Within r2SCAN, trigonal TiHfCSb (P-3m1) is found to have a mean Bader basin volume (Hf) of 13.2 Å³, a mean Bader basin volume (Ti) of 9.9 Å³, a mean Bader basin volume (C) of 14.5 Å³ and a mean Bader basin volume (Sb) of 26.9 Å³.
Mn2PtAl (I-4m2) was studied in r2SCAN, where its states at Fermi level with spin-orbit coupling equals 0.44 per eV per atom and its cohesive energy with spin-orbit coupling equals 4.42 eV/atom.
Sc2Pt2Ga (C2/c) was studied in r2SCAN, where its plasma frequency equals 2.90 eV, its rms Fermi velocity equals 3.25 ×10⁵ m/s, its resistivity times mean free path equals 21.3 ×10⁻¹⁶ Ω m², its lowest plasma frequency equals 2.13 eV, its highest plasma frequency equals 3.40 eV and its resistivity times mean free path along best axis equals 16.5 ×10⁻¹⁶ Ω m².
rhombohedral InAu2Sr (R-3m) was studied in r2SCAN, where its volume equals 25.4 Å³/atom.
Mg6AgSn5 (Cmmm) was studied in r2SCAN, where its mean Bader charge (Mg) equals 1.49 e, its mean Bader charge (Ag) equals -1.35 e and its mean Bader charge (Sn) equals -1.52 e.
Within r2SCAN, NiIr2Zn8 (Immm) is found to have a width of hyperbolic range of 0.00 eV and a mean interband ε2 from 800 to 2500 nm of 37.
Within r2SCAN, tetragonal Al4CuPd3Y2 (P-4m2) is found to have a reflectance (450 nm) of 43 %, a reflectance (550 nm) of 66 %, a reflectance (633 nm) of 74 % and a reflectance (650 nm) of 75 %.
Within r2SCAN, tetragonal PdIrSr2N (P4/mmm) is found to have an absorption of a small sphere in water (400 to 700 nm) of 24 μm²/μm³ and an absorption of a small sphere in water (700 to 1350 nm) of 6.5 μm²/μm³.
Sr2Ca3Ga2 (C2/m) was studied in r2SCAN, where its net moment equals 0.00 μB/atom.
Within HSE06, monoclinic RhAsP (P2_1/c) is found to have a calculated least direct gap of 0.68 eV and a calculated band gap with spin-orbit coupling of 0.54 eV.
Within r²SCAN+rVV10, tetragonal AlNi5Se2 (I4/mmm) is found to have an elastic constant (C11) of 166 GPa, an elastic constant (C12) of 39.5 GPa, an elastic constant (C13) of 30.9 GPa, an elastic constant (C33) of 60.6 GPa, an elastic constant (C44) of 23.1 GPa and an elastic constant (C66) of 85.4 GPa.
orthorhombic AlPd2La (Pnma) was studied in r2SCAN, where its interband ε2 (3 eV) equals 12 and its interband ε2 (5 eV) equals 6.0.
orthorhombic Zn2Ag5Sc (Amm2) was studied in r2SCAN, where its mean Bader basin volume (Sc) equals 11.3 Å³, its mean Bader basin volume (Ag) equals 18.9 Å³ and its mean Bader basin volume (Zn) equals 15.5 Å³.
orthorhombic Al2Au8Cu3 (Cmmm) was studied in r2SCAN, where its states at Fermi level with spin-orbit coupling equals 0.32 per eV per atom.
tetragonal In5RuSc (P4/mmm) was studied in r2SCAN, where its electrons per atom (filled shells, Sc 3d) equals 2.0, its band centre from the Fermi level (filled shells, Sc 3d) equals -1.76 eV, its electrons per atom (filled shells, Ru 4d) equals 7.6, its band centre from the Fermi level (filled shells, Ru 4d) equals -1.90 eV, its electrons per atom (filled shells, In 5s) equals 1.1 and its band centre from the Fermi level (filled shells, In 5s) equals -5.89 eV.
Mg4ZrTa3N8 (R-3m) was studied in r2SCAN, where its width of hyperbolic range equals 0.75 eV and its mean interband ε2 from 800 to 2500 nm equals 2.6.
Within r²SCAN+rVV10 shifted to the HSE06 gap, triclinic C16H28N2O16S2 (P-1) is found to have a refractive index at 589 nm (at 15° from b) of 1.53, a refractive index at 589 nm (at 19° from a) of 1.77 and a refractive index at 589 nm (at 12° from c) of 1.84.
Within r2SCAN, orthorhombic SnRh6Sc5 (Immm) is found to have a mean Bader basin volume (Sc) of 10.0 Å³, a mean Bader basin volume (Rh) of 21.7 Å³ and a mean Bader basin volume (Sn) of 17.7 Å³.
triclinic YNaP2S6 (P-1) was studied in r2SCAN, where its bulk over shear modulus equals 1.76, its longitudinal sound speed equals 4.37 km/s, its transverse sound speed equals 2.49 km/s, its mean sound speed equals 2.76 km/s, its Debye temperature equals 291 K and its minimum lattice thermal conductivity equals 0.65 W/(m K).
monoclinic CoNb2P (P2_1/m) was studied in r2SCAN, where its magnetisation equals 0.13 T and its spin polarisation at Fermi level equals 11 %.
Within r2SCAN, BiInAl2S6 (C2/c) is found to have a mean Bader basin volume (Bi) of 21.6 Å³, a mean Bader basin volume (In) of 15.6 Å³, a mean Bader basin volume (Al) of 5.4 Å³ and a mean Bader basin volume (S) of 30.5 Å³.
cubic Al16Fe7Ti6 (Fm-3m) was studied in r2SCAN, where its nearest neighbours (Fe–Al) equals 2.43 Å and its nearest neighbours (Ti–Al) equals 2.72 Å.
Within r2SCAN, VPdAu (C2/c) is found to have a states at Fermi level with spin-orbit coupling of 0.34 per eV per atom.
Within r2SCAN, tetragonal AlAuY2 (P4/mmm) is found to have an interband ε2 (3 eV) of 13 and an interband ε2 (5 eV) of 5.1.